DFT results

r2SCAN+rVV10 predicts that iron on the silver site in chalcopyrite silver aluminum telluride (1 in 8) has a total spin moment per cell of 3 μ_B and a largest atomic spin magnetic moment of 2.848 μ_B.

r2SCAN+rVV10 gives Na substituting for Ca in CaNi2P2O8 in R-3 (1 in 4) a total spin moment per cell of 0.998 μ_B and a largest atomic spin magnetic moment of 1.771 μ_B.

GGA-PBEsol predicts that carbon on the nitrogen site (next to 4 In) in indium gallium nitride (In₄GaN₅) in I-4 (1 in 15) (remark: doubtful: the moment doesn't fit the electron count, so bands are partly filled on this k-mesh) has a total spin moment per cell of 0.755 μ_B and a largest atomic spin magnetic moment of 0.186 μ_B.

r2SCAN+rVV10 gives a neutral Bi vacancy (4-fold site) in CsMg4Bi3 in P4/mmm (32-atom cell) a total spin moment per cell of 1 μ_B and a largest atomic spin magnetic moment of 0.062 μ_B.

mBEEF gives Fe substituting for Mo (site 1 of 3) in WMo3S6Te2 in Pm (1 in 6) a total spin moment per cell of 2 μ_B and a largest atomic spin magnetic moment of 2.487 μ_B.

GGA-PBEsol predicts that sodium on the magnesium site (site 2 of 2) in magnesium cadmium oxide (Mg₃CdO₄) in Pmn2₁ (1 in 12) has a total spin moment per cell of 1 μ_B and a largest atomic spin magnetic moment of 0.140 μ_B.

r²SCAN predicts that Ge substituting for Al in Sc3InAl2N6 in Pmmm (1 in 8) (remark: doubtful) has a total spin moment per cell of 0.333 μ_B and a largest atomic spin magnetic moment of 0.070 μ_B.

BLYP gives a neutral vanadium interstitial in ScVP₂O₈ in C2/m (36-atom cell) a total spin moment per cell of 11 μ_B and a largest atomic spin magnetic moment of 2.617 μ_B.